PbSnSSe [P2/m], lead-site bismuth (next to 4 S and 2 Se), substitution level 1/8 by BLYP => computed gap between the highest occupied and lowest unoccupied levels 0.000 eV
Pt2PdTe4Se2 [Cm] by HSE06+D3(BJ) => atomic volume 21.6 A^3/atom
CrRu2 [C2/m] by DFT-PBEsol => density of states N(E) averaged over approximately E_F ± 0.2 eV 1.022 states/eV per atom
Y2ZnMnO6 [C2/m], neutral Zn vacancy, 40-atom cell by r2SCAN+rVV10 => total spin magnetic moment of the cell 10 μ_B, maximum local spin moment 2.479 μ_B
CaNi2Cu4 [I4/mmm], (101) surface plane, t_film = 11.3 Å by vdW-DF-cx (remark: doubtful: it includes the strain energy of another functional's geometry) => surface formation energy 2.10 J/m^2
In3Sn [Pm-3m], (111) surface, 10.8 Å film by HISS => work function 3.83 eV
In3SbS6 [P21/m], (010) surface, 7.7 Å film by DFT-HSE06 => computed E_g^dir 2.851 eV
Ti6O7 [C2/m], oxygen-site selenium (site 3 of 4), substitution level 1/14 by DFT-r2SCAN => density of states N(E) averaged over approximately E_F ± 0.4 eV 0.414 states/eV per atom
MgCd3S2Te2 [Cm], (010) surface, 10.9 Å film by DFT-PBEsol => computed band gap E_g 1.68 eV
CaO4Cl2 [Ccce], two-dimensional structure, 1L nanosheet by GW (G0W0@r2SCAN) (remark: doubtful) => computed band gap E_g 6.70 eV
Nb3Sb2Te5 [I-43m], niobium-site titanium, substitution level 1/12 by optB88-vdW => computed maximum gap around the Fermi energy 0.775 eV, computed gap between the highest occupied and lowest unoccupied levels 0.000 eV
CrMn2Ni [Fm-3m], (110) surface plane, t_film = 6.0 Å by MEAM (force field) => surface formation energy 1.67 J/m^2
K2HSBr [P21/m], neutral Ne interstitial, 40-atom cell, from the pure elements by DFT-PBEsol => E_form 0.45 eV
Ti3TaNb2Ru6 [P-3m1], neutral titanium-on-niobium antisite defect, 36-atom host supercell, chemical potentials taken from the elemental phases by DFT-HSE06 (remark: doubtful: it includes the strain energy of another functional's geometry) => E_form -1.50 eV
HfTi5Nb2N8 [I4/mmm] by DFT-PBEsol => density of states N(E) averaged over approximately E_F ± 0.4 eV 0.441 states/eV per atom
CoRhSb4 [Pc] by PET-OMat-S (machine-learned potential) => atomic volume 21.5 A^3/atom